Relaxed structures from a DFT study of Ge on As's site at the B core of the 30° Shockley partial in BAs (F-43m)

They can include metastable forms and reference structures, such as a clean host or a free molecule. Learned potentials proposed many of the starting structures, and made any amorphous part.

The defect in the dipole's cell (As287B288Ge, charge -1), relaxed in r2SCAN:
576
Lattice="18.0959 -16.6167 0.8433 17.1672 16.6167 -0.6945 0 0 13.5337" pbc="T T T"
As 10.553 7.952 -0.268
B 12.529 8.636 -0.169
B 24.257 8.637 -0.211
B 14.579 3.105 -0.057
As 14.527 5.178 -0.114
As 20.398 5.177 -0.093
B 16.484 5.865 -0.092
B 22.336 5.875 -0.137
As 16.464 7.937 -0.104
As 22.318 7.936 -0.147
B 18.42 8.624 -0.1
As 12.544 10.721 -0.148
As 18.425 10.695 -0.076
B 14.523 11.398 -0.085
B 20.377 11.382 -0.095
As 18.51 2.412 -0.02
B 20.444 3.11 -0.047
As 14.571 13.474 -0.018
As 20.402 13.453 -0.041
B 16.546 14.167 0.007
As 16.665 -0.353 0.088
B 12.799 0.333 0.077
B 18.594 0.34 0.066
B 22.652 -2.407 0.227
As 10.905 -0.386 0.152
B 10.939 -2.471 0.256
B 9.051 -5.302 0.402
As 9.053 -3.282 0.397
As 26.689 -3.009 0.411
As 7.09 -5.937 0.499
B 26.677 -5.126 0.469
B 5.175 -2.474 0.608
As 5.227 -0.372 0.741
B 28.707 -2.38 0.779
B 3.344 0.352 0.828
As 34.773 -0.355 0.971
B 32.857 0.353 1.017
As 3.546 2.435 1.007
B 5.551 3.113 1.083
As 28.853 -0.298 1.156
As 5.595 5.192 1.156
B 29.113 3.185 1.295
As 29.138 5.233 1.323
B 7.582 5.855 1.321
B 25.251 5.912 1.444
B 9.567 8.663 1.39
As 9.648 2.366 1.499
As 27.18 2.521 1.486
As 11.564 5.171 1.495
As 23.321 5.193 1.541
As 13.516 7.945 1.54
As 25.239 7.959 1.451
As 21.433 2.423 1.648
B 11.608 3.092 1.564
B 23.359 3.128 1.582
As 17.47 5.174 1.61
B 13.53 5.867 1.558
B 19.417 5.865 1.599
As 19.396 7.932 1.588
B 15.483 8.63 1.583
B 21.343 8.62 1.558
As 15.494 10.705 1.608
As 21.341 10.682 1.576
B 17.457 11.393 1.626
As 8.094 -0.563 1.748
As 25.395 -0.297 1.748
B 21.533 0.356 1.725
As 15.576 2.412 1.661
B 17.52 3.104 1.659
As 17.498 13.467 1.687
B 19.456 14.162 1.678
B 17.749 -13.473 1.845
As 13.748 -0.361 1.803
As 19.602 -0.35 1.76
B 9.904 0.314 1.81
B 15.678 0.341 1.77
As 15.791 -14.173 1.854
As 17.797 -11.401 1.906
B 19.76 -10.711 1.924
As 19.78 -8.635 1.948
B 15.864 -7.944 1.946
As 15.851 -5.876 1.934
B 17.797 -5.184 1.921
As 17.75 -3.113 1.875
B 13.839 -2.433 1.886
B 19.691 -2.424 1.868
B 13.913 -10.698 1.958
As 13.919 -8.636 1.977
B 21.744 -7.947 1.99
As 21.739 -5.867 1.97
B 11.945 -5.21 1.991
B 23.702 -5.168 2.03
As 11.914 -3.144 1.95
As 23.658 -3.086 1.958
B 25.617 -2.36 2.015
As 25.695 -8.662 2.139
B 10.022 -7.98 2.078
As 10.015 -5.931 2.086
B 8.069 -2.569 2.079
As 27.675 -5.851 2.204
B 6.118 -5.254 2.214
B 27.165 0.569 2.173
As 6.129 -3.202 2.251
B 29.663 -5.193 2.376
B 6.348 0.317 2.412
As 29.708 -3.112 2.45
B 31.711 -2.441 2.527
As 2.384 -0.361 2.502
B 0.466 0.35 2.55
As 31.903 -0.355 2.695
B 30.026 0.349 2.774
As 6.555 2.386 2.768
As 30.08 2.453 2.927
B 28.167 5.922 3.036
B 8.578 3.029 3.094
B 26.207 3.285 3.138
As 8.578 5.138 3.058
As 26.206 5.289 3.132
As 10.553 7.953 3.117
B 10.555 5.855 3.151
B 22.343 5.873 3.245
As 22.321 7.935 3.236
B 12.528 8.638 3.217
B 24.265 8.627 3.172
As 12.542 10.724 3.239
As 12.62 2.402 3.305
As 24.325 2.456 3.277
B 14.574 3.103 3.329
B 20.45 3.11 3.337
As 14.525 5.176 3.27
As 20.402 5.177 3.291
B 16.482 5.865 3.292
As 16.464 7.937 3.278
B 18.42 8.625 3.283
As 18.428 10.697 3.306
B 14.52 11.4 3.303
B 20.382 11.385 3.286
As 20.417 13.457 3.339
B 18.615 0.342 3.445
B 24.361 0.366 3.389
As 18.516 2.413 3.363
As 14.565 13.476 3.374
B 16.539 14.167 3.398
As 18.701 -14.176 3.525
B 20.677 -13.477 3.549
As 16.682 -0.351 3.467
As 22.476 -0.338 3.457
B 12.741 0.333 3.482
B 14.847 -13.464 3.574
As 14.88 -11.396 3.629
As 20.733 -11.403 3.616
B 16.83 -10.706 3.609
As 16.842 -8.635 3.633
B 18.796 -7.945 3.636
As 18.785 -5.873 3.623
B 14.869 -5.189 3.626
B 20.74 -5.185 3.644
As 14.826 -3.121 3.581
As 20.696 -3.112 3.586
B 10.926 -2.459 3.644
B 16.76 -2.423 3.554
B 22.647 -2.411 3.613
As 10.81 -0.394 3.557
B 22.709 -10.722 3.679
As 11.004 -8.651 3.745
As 22.733 -8.637 3.699
B 12.943 -7.95 3.681
As 12.931 -5.889 3.671
B 24.708 -7.95 3.795
As 24.711 -5.852 3.757
B 9.027 -5.238 3.791
B 26.689 -5.136 3.85
As 9.014 -3.171 3.79
As 26.7 -3.03 3.794
As 7.088 -5.933 3.883
B 5.205 -2.478 3.989
B 27.227 0.564 3.997
B 28.735 -2.393 4.135
As 5.341 -0.391 4.099
B 3.414 0.342 4.182
As 34.749 -0.355 4.381
As 28.986 -0.319 4.415
B 32.827 0.352 4.431
As 3.559 2.429 4.382
B 5.558 3.106 4.454
As 5.598 5.189 4.534
B 29.133 3.193 4.646
As 27.212 2.513 4.717
As 29.144 5.238 4.697
B 7.583 5.855 4.701
B 9.566 8.664 4.774
As 9.622 2.355 4.888
B 11.595 3.083 4.949
As 11.559 5.165 4.88
As 23.319 5.194 4.933
B 13.527 5.862 4.942
B 25.249 5.915 4.856
As 13.516 7.941 4.923
As 25.238 7.961 4.854
B 21.341 8.618 4.94
As 25.523 -0.281 5.011
As 15.579 2.413 5.042
As 21.43 2.42 5.038
B 17.522 3.104 5.041
B 23.354 3.129 4.974
As 17.471 5.174 4.992
B 19.417 5.865 4.981
As 19.395 7.931 4.97
B 15.483 8.627 4.966
As 15.496 10.702 4.99
As 21.338 10.679 4.961
B 17.46 11.391 5.008
B 15.689 0.341 5.14
B 21.516 0.347 5.137
As 17.504 13.465 5.067
B 19.464 14.161 5.056
As 15.784 -14.173 5.245
B 17.745 -13.473 5.234
As 13.766 -0.36 5.168
As 19.591 -0.35 5.164
B 9.797 0.3 5.247
As 17.795 -11.4 5.292
B 13.917 -10.694 5.338
B 19.758 -10.709 5.309
As 19.779 -8.634 5.333
B 15.866 -7.943 5.33
As 15.851 -5.876 5.319
B 17.797 -5.184 5.307
As 11.917 -3.144 5.327
As 17.752 -3.114 5.259
As 23.679 -3.08 5.343
B 13.84 -2.432 5.264
B 19.696 -2.423 5.257
As 13.921 -8.634 5.36
B 21.746 -7.945 5.375
As 10.017 -5.934 5.45
As 21.742 -5.865 5.357
B 11.947 -5.211 5.369
B 23.71 -5.166 5.416
B 25.647 -2.347 5.385
As 25.694 -8.659 5.522
B 10.023 -7.981 5.451
B 8.043 -2.562 5.547
As 27.673 -5.851 5.594
B 6.113 -5.26 5.602
As 6.115 -3.211 5.65
B 29.657 -5.187 5.765
As 29.692 -3.101 5.845
B 31.691 -2.433 5.918
As 8.034 -0.559 5.911
As 2.414 -0.362 5.863
B 6.233 0.335 5.851
B 0.497 0.35 5.915
As 31.805 -0.341 6.11
B 29.855 0.383 6.198
As 6.528 2.398 6.162
As 30.031 2.465 6.318
As 8.574 5.139 6.442
B 28.173 5.91 6.418
B 8.567 3.034 6.48
B 26.268 3.117 6.51
As 26.241 5.199 6.508
B 10.553 5.854 6.534
As 10.553 7.951 6.5
B 22.337 5.875 6.63
As 22.318 7.936 6.62
B 12.529 8.636 6.598
B 24.258 8.637 6.556
As 12.545 10.72 6.619
B 24.513 0.379 6.74
As 12.629 2.403 6.685
As 18.509 2.412 6.747
As 24.348 2.439 6.654
B 14.579 3.106 6.71
B 20.444 3.111 6.72
As 14.527 5.177 6.653
As 20.398 5.178 6.674
B 16.484 5.865 6.676
As 16.464 7.937 6.663
B 18.42 8.624 6.668
As 18.425 10.695 6.691
B 14.523 11.398 6.681
B 20.377 11.382 6.671
As 14.573 13.474 6.749
As 20.402 13.453 6.726
As 22.559 -0.339 6.821
B 12.8 0.333 6.844
B 18.594 0.34 6.835
B 16.548 14.167 6.774
As 18.712 -14.176 6.904
B 20.686 -13.478 6.927
B 16.756 -2.424 6.937
As 10.906 -0.386 6.919
As 16.664 -0.352 6.854
B 14.824 -13.47 6.962
As 14.871 -11.399 7.014
As 20.736 -11.404 6.997
B 16.825 -10.708 6.994
As 16.841 -8.636 7.017
B 18.796 -7.945 7.021
As 18.787 -5.872 7.008
B 14.865 -5.19 7.01
B 20.744 -5.182 7.029
As 14.822 -3.121 6.964
As 20.704 -3.107 6.971
B 10.939 -2.471 7.023
B 22.663 -2.411 6.991
B 22.712 -10.725 7.06
As 10.998 -8.651 7.129
As 22.734 -8.639 7.083
B 12.941 -7.953 7.064
As 12.926 -5.89 7.056
As 24.709 -5.85 7.149
B 24.708 -7.95 7.179
B 9.051 -5.302 7.169
B 26.683 -5.13 7.238
As 9.053 -3.282 7.164
As 26.686 -3.017 7.192
As 7.09 -5.937 7.266
B 5.176 -2.474 7.375
B 28.708 -2.375 7.541
As 5.226 -0.372 7.508
B 3.343 0.352 7.594
As 34.773 -0.355 7.738
B 32.857 0.353 7.785
As 3.546 2.435 7.774
B 5.551 3.113 7.849
As 28.853 -0.295 7.923
As 5.594 5.192 7.923
B 29.113 3.186 8.062
As 29.138 5.234 8.09
B 7.582 5.854 8.084
B 25.251 5.913 8.211
As 25.239 7.96 8.218
B 9.567 8.662 8.156
As 9.648 2.366 8.266
As 27.18 2.523 8.253
B 11.608 3.092 8.331
As 11.564 5.171 8.262
As 23.321 5.192 8.308
B 13.53 5.867 8.325
As 13.516 7.945 8.307
B 15.483 8.63 8.35
B 21.343 8.62 8.325
As 21.341 10.682 8.343
As 15.576 2.412 8.428
As 21.434 2.421 8.411
B 17.521 3.104 8.427
B 23.36 3.127 8.351
As 17.47 5.174 8.377
B 19.417 5.864 8.367
As 19.396 7.931 8.355
As 15.494 10.705 8.375
B 17.457 11.393 8.393
B 19.456 14.162 8.445
As 8.094 -0.563 8.515
As 19.603 -0.351 8.528
As 25.397 -0.297 8.522
B 15.679 0.341 8.537
B 21.534 0.354 8.498
As 17.498 13.467 8.454
As 15.791 -14.172 8.621
B 17.749 -13.473 8.611
As 17.751 -3.113 8.638
B 19.693 -2.425 8.64
As 13.749 -0.361 8.57
B 9.905 0.314 8.577
As 17.797 -11.401 8.673
B 13.913 -10.698 8.725
B 19.76 -10.711 8.691
As 13.919 -8.636 8.743
As 19.78 -8.636 8.717
B 15.865 -7.944 8.713
As 15.852 -5.876 8.701
As 21.739 -5.868 8.744
B 17.797 -5.184 8.691
As 11.914 -3.143 8.717
As 23.658 -3.086 8.74
B 13.839 -2.433 8.654
B 10.022 -7.98 8.845
B 21.744 -7.947 8.759
B 11.945 -5.211 8.758
B 23.703 -5.169 8.807
B 8.069 -2.569 8.847
B 25.619 -2.361 8.793
As 25.695 -8.663 8.905
As 10.016 -5.931 8.853
B 27.165 0.573 8.941
As 27.675 -5.852 8.977
B 6.118 -5.255 8.981
As 6.129 -3.202 9.018
B 29.664 -5.193 9.142
As 29.709 -3.112 9.216
B 6.347 0.317 9.178
B 31.712 -2.441 9.291
As 2.383 -0.361 9.269
B 0.466 0.35 9.317
As 31.903 -0.355 9.462
B 30.026 0.349 9.543
As 6.555 2.386 9.534
As 30.079 2.453 9.695
As 8.578 5.14 9.824
B 28.167 5.923 9.803
B 8.577 3.03 9.86
B 26.206 3.287 9.906
As 26.206 5.29 9.899
B 10.555 5.855 9.918
As 10.553 7.953 9.884
B 24.265 8.627 9.939
As 24.325 2.453 10.046
As 14.525 5.176 10.037
B 22.343 5.873 10.012
As 16.464 7.937 10.045
As 22.321 7.935 10.003
B 12.528 8.638 9.983
As 12.542 10.724 10.006
As 12.62 2.402 10.072
As 18.516 2.412 10.129
B 14.574 3.103 10.096
B 20.452 3.107 10.103
As 20.403 5.175 10.057
B 16.482 5.865 10.059
B 18.42 8.625 10.05
As 18.428 10.697 10.073
B 14.52 11.4 10.069
B 20.382 11.385 10.053
As 14.564 13.476 10.14
As 20.416 13.458 10.106
As 16.683 -0.352 10.234
As 22.474 -0.346 10.221
B 12.741 0.333 10.248
B 18.616 0.341 10.213
B 24.359 0.363 10.161
B 16.539 14.167 10.164
As 18.701 -14.176 10.292
B 14.847 -13.464 10.341
B 20.677 -13.477 10.316
As 14.829 -3.121 10.347
B 16.763 -2.424 10.321
As 10.81 -0.393 10.324
As 14.88 -11.395 10.396
As 20.732 -11.403 10.383
B 16.829 -10.706 10.376
B 22.709 -10.721 10.445
As 16.842 -8.635 10.4
B 12.944 -7.95 10.447
B 18.796 -7.945 10.404
As 12.932 -5.889 10.438
As 18.788 -5.872 10.392
B 14.869 -5.19 10.393
B 20.742 -5.182 10.417
As 20.704 -3.107 10.351
B 10.926 -2.459 10.411
B 22.644 -2.405 10.386
As 11.004 -8.651 10.512
As 22.733 -8.637 10.468
As 24.707 -5.856 10.538
B 24.711 -7.951 10.557
As 7.089 -5.934 10.65
B 9.027 -5.238 10.558
B 26.684 -5.135 10.618
As 9.014 -3.171 10.557
As 26.702 -3.026 10.575
B 5.205 -2.478 10.756
B 27.224 0.57 10.767
B 28.736 -2.395 10.896
As 5.341 -0.391 10.866
B 3.414 0.343 10.949
As 34.749 -0.355 11.147
As 3.559 2.429 11.149
As 28.982 -0.319 11.181
B 32.827 0.351 11.198
B 5.557 3.107 11.221
As 5.598 5.19 11.301
B 29.133 3.196 11.413
As 27.214 2.515 11.483
As 29.145 5.239 11.464
B 7.583 5.856 11.467
B 9.565 8.665 11.541
As 11.558 5.166 11.647
B 25.249 5.915 11.623
As 25.238 7.961 11.621
As 9.622 2.356 11.655
B 11.595 3.083 11.716
B 23.354 3.129 11.741
As 23.319 5.194 11.7
B 13.527 5.862 11.708
B 19.418 5.864 11.748
As 13.515 7.942 11.69
As 19.395 7.931 11.737
B 15.483 8.627 11.733
B 21.341 8.618 11.707
As 21.338 10.679 11.728
As 25.53 -0.288 11.776
As 15.579 2.412 11.809
As 21.431 2.417 11.805
B 17.523 3.104 11.808
As 17.471 5.174 11.759
As 15.496 10.703 11.757
B 17.46 11.391 11.775
As 17.503 13.465 11.834
B 19.463 14.161 11.823
As 13.766 -0.361 11.934
As 19.593 -0.352 11.931
B 15.689 0.341 11.907
B 21.518 0.345 11.905
As 15.783 -14.174 12.012
B 17.744 -13.474 12.001
As 17.755 -3.113 12.026
B 13.842 -2.433 12.031
B 19.699 -2.424 12.024
B 9.795 0.301 12.013
As 17.794 -11.402 12.059
B 13.917 -10.693 12.105
B 19.756 -10.711 12.076
As 13.922 -8.633 12.127
As 19.778 -8.637 12.1
B 15.866 -7.942 12.097
B 21.738 -7.945 12.142
As 15.852 -5.875 12.086
As 21.753 -5.867 12.124
B 11.947 -5.211 12.136
B 17.797 -5.184 12.074
As 11.918 -3.144 12.093
Ge 23.681 -3.079 12.113
B 10.023 -7.981 12.218
As 10.017 -5.933 12.216
B 23.709 -5.166 12.184
B 25.646 -2.346 12.156
As 25.694 -8.659 12.289
B 8.042 -2.562 12.314
As 27.671 -5.849 12.36
B 6.113 -5.26 12.369
As 6.115 -3.211 12.417
B 29.656 -5.186 12.532
As 29.692 -3.101 12.611
As 2.415 -0.361 12.63
B 6.233 0.336 12.617
B 31.69 -2.434 12.684
As 8.034 -0.558 12.679
B 0.497 0.35 12.682
As 31.805 -0.342 12.876
As 6.529 2.398 12.929
B 29.854 0.382 12.963
As 30.03 2.464 13.084
B 8.567 3.035 13.247
As 8.573 5.141 13.21
B 28.173 5.91 13.185
B 26.267 3.117 13.277
As 26.241 5.199 13.276
B 10.553 5.854 13.302
As 24.347 2.436 13.42
B 24.509 0.378 13.501
As 12.629 2.403 13.451
As 22.555 -0.348 13.591
As 18.712 -14.176 13.671
B 14.824 -13.471 13.729
B 20.686 -13.478 13.694
As 14.823 -3.12 13.731
As 20.709 -3.101 13.742
B 16.757 -2.424 13.704
As 14.871 -11.399 13.78
As 20.736 -11.404 13.763
B 16.825 -10.708 13.761
B 22.712 -10.724 13.827
As 16.841 -8.636 13.783
As 22.734 -8.638 13.848
B 12.941 -7.953 13.831
B 18.795 -7.945 13.787
As 12.926 -5.89 13.822
As 18.79 -5.871 13.773
B 14.865 -5.19 13.777
B 20.745 -5.178 13.791
As 10.998 -8.651 13.895
As 24.705 -5.855 13.902
B 24.711 -7.95 13.952
